Calculated properties

AlN, P incorporated on the N sublattice, charge state +4 / r2SCAN (remark: metastable, as the same atoms form a lower defect) / Bader charge of N (one atom 2.2 Å from the defect's centre) -2.21 e / Bader charge of Al (one atom 2.2 Å from the defect's centre) 2.35 e / Bader charge of Al (one atom 2.3 Å from the defect's centre) 2.33 e / Bader charge of N (one atom 2.4 Å from the defect's centre) -2.18 e / Bader charge of Al (one atom 2.6 Å from the defect's centre) 2.40 e / Bader charge of Al (one atom 2.7 Å from the defect's centre) 2.33 e
WN (Pm-3m), Ar trapped at a vacancy of W, Ar next to 3 W and 7 N, host N displaced off the lattice sites / RPBE on rescaled r2SCAN geometries (remark: not checked against measurements; the lowest interstitial has a host atom off its site, which may take a high barrier to reach; in the undisturbed crystal it would dissolve less, bind to vacancies much more strongly and perhaps move faster; the small cell strains the interstitial, raising its energy) / binding energy of interstitial Ar to the vacancy (positive if they attract, without zero-point energy) 5.56 eV / binding energy of interstitial Ar to the vacancy (positive if they attract, with zero-point energy from r2SCAN) 5.56 eV
wurtzite GaN (P63mc), Be on Ga's site next to Ca on Ga's site, net spin 0 μB at charge 0 and 1 μB at charge -1 / r2SCAN (remark: one vibration describes it poorly; from an extrapolated curve; such barriers missed their lab check, and real ones can be far lower) / classical capture barrier from the configuration-coordinate curves (hole capture at charge -1) 0.41 eV
the reaction Hf(CH3O)(MeCp)2(CH3)* + H* → Hf(CH3O)(MeCp)2* + CH4* on Si-terminated HfSi(210) (axes b < c < a) / optB88-vdW//rev-vdW-DF2 (remark: this method puts whole depositions too far uphill) / reaction energy (each species adsorbed separately) -0.80 eV
MgO, vanadium incorporated on the Mg sublattice, M_tot = 1 μ_B at q = +2, M_tot = 2 μ_B at q = +1 / HSE06 (remark: such values missed their lab check) / emission width at 0 K (electron capture at charge +2) 0.76 eV
amorphous gallium zinc oxide with an atomic Ga:Zn ratio of 1:5, Zn atom (bonded to 4 O; 3.85 Å from the defect) at an O vacancy holding one H (charge +1; as H on metal; the missing O was bonded to 1 Ga and 2 Zn; nearest metals Ga at 1.7 Å, Zn at 1.9 Å, Zn at 2.1 Å, Ga at 3.2 Å and Zn at 3.2 Å) / r2SCAN (remark: not checked against measurements; a learned potential made the glass; without the cell's charged background, about 0.2 eV higher per unit of positive charge; with the core hole its sign may differ) / initial-state Zn 1s binding-energy shift (relative to its element's mean in the defect-free film) 0.10 eV / initial-state Zn 1s binding-energy shift (relative to the same atom without the defect) 0.13 eV
In2O3 (amorphous), O atom (neighbours In at 2.11 Å (which has 5 O), In at 2.18 Å (5 O), In at 2.27 Å (6 O), In at 2.27 Å (6 O); 2.71 Å from the defect) at an O vacancy (charge 0; the missing O was bonded to 4 In; nearest metals In at 2.0 Å, In at 2.1 Å, In at 2.3 Å, In at 2.8 Å and In at 3.4 Å) / r2SCAN (remark: such values missed their lab check; a learned potential made the glass; the structure isn't a minimum in HSE06; it may ionize in a larger cell; the sign means little, as η is near 1) / quadrupole coupling C_Q of ¹⁷O -1.74 MHz / field-gradient asymmetry η 0.99
the aqueous cleavage of the Si-O bond of Si(OSiH3)3-OH (a cluster model of SiO2) by water (helped by HF), 3 further explicit waters, etchant at 1 mol/L, associative path / LC-ωPBE-D3(BJ)/SMD//B3LYP-D4 (remark: this method missed its lab check) / Gibbs energy of the reactant complex relative to the separated reactants (25 °C) 22.6 kJ/mol / Gibbs energy of the first transition state relative to the separated reactants (Si-O forms and 3 H transfers, 25 °C) 82.9 kJ/mol / Gibbs energy of the intermediate relative to the separated reactants (adduct, 25 °C) 65.3 kJ/mol / Gibbs energy of the second transition state relative to the separated reactants (Si-O breaks, 25 °C) 70.4 kJ/mol / Gibbs energy of the product complex relative to the separated reactants (25 °C) 29.6 kJ/mol
Ge, substitutional N atom next to a substitutional Al atom, at the measured lattice, charge -2, Cs symmetry, local vibrational mode: the 4th highest of 5, an asymmetric Ge-Al-Ge stretch / r2SCAN (remark: the cell may be too small) / share of the mode's kinetic energy (on the defect's Al) 0.72 / share of the mode's kinetic energy (on a Ge 2.55 Å from the defect's Al, the higher in share of 2 such) 0.10 / share of the mode's kinetic energy (on a Ge 2.55 Å from the defect's Al, the lower in share of 2 such) 0.10 / angle of the motion from a ⟨110⟩ direction (for the defect's Al) 1 degrees
TaN (#225), freestanding (100) thin film (t = 0.88 nm), 4-atomic-layer film with current flowing along [001] at 300 K / RPBE on rescaled r2SCAN geometries (remark: not checked against measurements) / ballistic conductance per width (Fermi level shifted by -0.2 eV) 14.1 G₀/nm / ballistic conductance per width (Fermi level shifted by -0.1 eV) 14.3 G₀/nm / ballistic conductance per width (Fermi level shifted by +0.1 eV) 14.7 G₀/nm / ballistic conductance per width (Fermi level shifted by +0.2 eV) 15.0 G₀/nm
CF on Pt(111) / rev-vdW-DF2 (remark: this method missed its lab check) / formation energy (against CH4(g), HF(g) and H2(g)) 1.14 eV
gas-phase oxidative addition Ru(acac)2(CO) + HI → RuH(acac)2I(CO), acac: acetylacetonate / transition-state theory with Eckart tunneling on PBE0-D3(BJ)//ωB97X-D3(BJ) (remark: the same calculation in ωB97M-V missed its lab check on rates; may be far slower at low pressure) / log10 of the rate constant in cm³ molecule⁻¹ s⁻¹ (100 °C, high-pressure limit) -15.9 / log10 of the rate constant in cm³ molecule⁻¹ s⁻¹ (200 °C, high-pressure limit) -15.5 / log10 of the rate constant in cm³ molecule⁻¹ s⁻¹ (300 °C, high-pressure limit) -15.2 / log10 of the rate constant in cm³ molecule⁻¹ s⁻¹ (400 °C, high-pressure limit) -14.9
inverse spinel SnZn2O4 (#91), Sc incorporated on the Zn sublattice, 4a site, CN = 6 (O), d_avg = 2.13 Å / DD-RSH-CAM (remark: a further charge may be stable; this method missed its lab check) / highest stable charge 1 e / lowest stable charge 0.00 e
Si(100)-(2×1), with one H on each dimer atom, etch step (*Si)2(*SiH)Si• + ClF3(g) → (*Si)2(*SiH)SiF + ClF2(g) (the dangling bond taking F from ClF3), 1.18 nm² cell / HSE06-D3(BJ)//r2SCAN+rVV10 (remark: a structure isn't fully relaxed; its k-points omit Γ, so the gap may be too wide) / calculated gap of the thin slab with its surface states (after the step, with any gaseous product gone) 2.09 eV / highest occupied level of the slab (after the step, with any gaseous product gone, relative to vacuum) -5.70 eV / lowest unoccupied level of the slab (after the step, with any gaseous product gone, relative to vacuum) -3.62 eV
Ga on Hf's site near the interface of amorphous HfO2 on amorphous InGa3Zn2O8, 5.8 Å into the amorphous HfO2 from interface 2, at a site bonded to 7 O / HSE06 (remark: one site in one model; a metastable level; the glass itself may hold the carrier; includes a wider rearrangement of the stack; this method missed its lab check; includes rebonding) / mass-weighted displacement ΔQ between the charge states (0/-1) 9.5 amu^½ Å
WSe2, W knock-on, 2H, PKA with 6 Se neighbours, 150 atoms, T = 0 K, r2SCAN+rVV10 lattice, direction [0.69 0.31 -1 -0.51], 31° from the closest bond vector, passing 1.3 Å from the Se atom 2.2 Å ahead / r2SCAN molecular dynamics / greatest kinetic energy of any other atom (after a recoil of 6.91 eV) 1.9 eV / greatest kinetic energy of any other atom (after a recoil of 11.9 eV) 3.6 eV / greatest kinetic energy of any other atom (after a recoil of 14.3 eV) 4.4 eV / greatest kinetic energy of any other atom (after a recoil of 17.2 eV) 5.4 eV / greatest kinetic energy of any other atom (after a recoil of 20.6 eV) 6.6 eV / greatest kinetic energy of any other atom (after a recoil of 24.8 eV) 8.1 eV
antiferrodistortive TiSrO3, Tc incorporated on the Ti sublattice, charge +2, spin 1/2, about C1 symmetry, nucleus: O with 1 Tc at 1.87 Å, 1 Ti at 2.13 Å and 2 Sr at 2.73 to 2.75 Å, 1.87 Å from the atom with the most spin / PBEsol on HSE06 geometries (remark: some of the distortion may be the host's own) / isotropic ¹⁷O hyperfine coupling a -1.71 MHz / axial ¹⁷O hyperfine coupling b (A∥ = a + 2b) -15.6 MHz / net spin on the atom (in its Voronoi cell) 0.103 electrons
initially clean Au(100) after adsorption of 8.9 F atoms per nm², reaction HF(g) → F(surface) + 1/2 H2(g), cell area 1.34 nm² / r2SCAN+rVV10 (remark: this method missed its lab check; a rebuilt layer, which a real surface needn't reach) / mean reaction energy (from zero up to this coverage) 0.83 eV
SiH2I2 adsorbate on Si-terminated CoSi2(111) bearing 5.4 Co atoms nm⁻², A = 1.12 nm² / rev-vdW-DF2 (remark: this method missed its lab check on clean surfaces; an adsorbed state may be short-lived; it may split as it lands) / adsorption energy (negative if bound) -2.85 eV
Bi(C2H3O2)2(H2O)5⁺ (aq), tricapped trigonal prismatic, singlet, ligand bound by 4 carboxyl O; ligand, in any protonation state: acetate / ωB97M-V/SMD//B3LYP-D4 with 12 explicit outer waters / total intrinsic atomic orbital charge on the outer waters 0.24 e
FeF3(01-12) at its fivefold site, reaction Fe* + F* + Hacac(g) → Fe(acac)* + HF(g) at a top Fe atom (originally bonded to 5 F), 1.33 nm² cell / rev-vdW-DF2//r2SCAN+rVV10 (remark: not checked against measurements) / reaction energy of the ligand's uptake -0.85 eV
Si-O bond cleavage in Si(OH)3-OH by H3PO4 in aqueous solution, no further explicit waters, etchant at 1 mol/L, an alternative to the lowest path found, associative path / ωB97M-V/SMD//B3LYP-D4 (remark: this method missed its lab check) / Gibbs energy barrier at 25 °C (largest rise from the reactants or any minimum reached first) 60.2 kJ/mol
h-BN monolayer (free-standing) with a divacancy, plus one N atom, at the TS for diffusion through the layer / r2SCAN+rVV10 (remark: bonds of the sheet break open; the top is no saddle, but the path's highest minimum; changing places with one of the sheet's atoms may be far easier) / distance from the sheet's mid-plane 0.25 Å / Bader charge of N -1.59 e / magnetic moment in the PAW sphere of N 0.61 μB / shortest distance from the guest N to the sheet's B 1.40 Å / largest displacement of an atom of the sheet 0.49 Å / deformation energy of the sheet 0.77 eV
zinc blende BN, S incorporated on the N sublattice next to Be incorporated on the B sublattice, charge state 0 / r2SCAN (remark: such values missed their lab check, which had only other elements) / initial-state B 1s binding-energy shift from the perfect crystal (mean over 3 atoms 2.3 Å from the defect's centre) -0.02 eV / initial-state B 1s binding-energy shift from the perfect crystal (mean over 5 atoms 2.7 Å from the defect's centre) -0.08 eV / initial-state B 1s binding-energy shift from the perfect crystal (mean over 3 atoms 3.1 Å from the defect's centre) -0.19 eV / initial-state B 1s binding-energy shift from the perfect crystal (mean over 2 atoms 3.9 Å from the defect's centre) 0.25 eV
amorphous InGaZnO4 quenched at 3 K/ps, H atom (neighbours Zn at 1.59 Å (which has 4 O), Ga at 1.74 Å (4 O); nearest O at 2.36 and 2.46 Å) at interstitial H (charge -1; as H on metal; nearest metals Zn at 1.6 Å, Ga at 1.7 Å, Zn at 3.0 Å, Ga at 3.2 Å and In at 3.3 Å) / HSE06 on r2SCAN geometries (remark: such values missed their lab check, which had only other elements; a learned potential made the glass; usually not the lowest form at this charge) / quadrupole coupling C_Q of ²H 0.091 MHz / field-gradient asymmetry η 0.16
hydroxylated monoclinic ZrO2(-111), with 4.5 bridging OH per nm², band of the bend of OH bonded to Hf and two Zr (the higher in wavenumber of 2 such; one mode per cell) at the reacting site after the step O-H* + O-HfCl3* → (O)2HfCl2* + HCl (earlier: HfCl4 binds at O-H and loses Cl as HCl), 1.3 nm² cell / PBEsol (remark: not checked against measurements; the product may have lower forms) / infrared intensity (per cell, field normal to the surface) 57 km/mol
monolayer SiSe (SnS type), structure relaxed starting from a polar configuration / HSE06 on r2SCAN+rVV10 geometries (remark: not checked against measurements; another form is lower than the polar one) / calculated band gap 1.92 eV
bare, unpassivated (-111) surface of the monoclinic polymorph of HfO2, I atom (in I3Ti; bonded to Ti, and to Hf of the surface) of reacted TiI4 (split into I3Ti (on Hf and O) and I (on Hf)), adsorption density 0.76 nm⁻² / r2SCAN ΔSCF on r2SCAN+rVV10 geometries (remark: its lab check passed, but had no case like this; other products may be lower) / core-level I 3d5/2 binding energy (from the vacuum level of the adsorbate-free surface, calibrated to one measured line) 624.77 eV
amorphous indium gallium oxide with an atomic In:Ga ratio of 2:1, O atom (bonded to 3 In; 2.92 Å from the defect) at interstitial H (charge +1; as a hydroxyl; nearest metals Ga at 2.5 Å, In at 2.7 Å, In at 2.8 Å, Ga at 3.1 Å and In at 3.1 Å) / r2SCAN (remark: such values missed their lab check; a learned potential made the glass; includes a lasting rearrangement of the glass) / quadrupole coupling C_Q of ¹⁷O 5.34 MHz / field-gradient asymmetry η 0.34
amorphous indium zinc oxide with an atomic In:Zn ratio of 1:2, Zn atom (bonded to 4 O; 3.56 Å from the defect) at an O vacancy holding one H (charge -1; as H on metal; the missing O was bonded to 2 In and 2 Zn; nearest metals Zn at 1.9 Å, In at 2.1 Å, In at 2.3 Å, Zn at 2.7 Å and Zn at 3.2 Å) / HSE06 on r2SCAN geometries (remark: such values missed their lab check; a learned potential made the glass; it may ionize in a larger cell; metals trap two of the electrons, and in HSE06 such forms are almost never as stable as charge +1) / quadrupole coupling C_Q of ⁶⁷Zn -15.7 MHz
single-layer GaSe-structured AlTe atop a polar single layer of α-In2Se3-structured In2S3, with 1×1 on 1×1 cells and the polar layer strained to fit, dipole of the polar layer oriented away from GaSe-type AlTe, placed on its sixfold side / rev-vdW-DF2 (remark: not checked against measurements; rough, as the gap is nearly or fully closed) / electrostatic potential step (vacuum above minus below) -0.493 V
gas-phase dissociation W(CO)4(PMe3) → W(CO)3(PMe3) + CO / PBE0-D3(BJ)//ωB97X-D3(BJ) (remark: not checked against measurements) / bond dissociation energy at 0 K 2.11 eV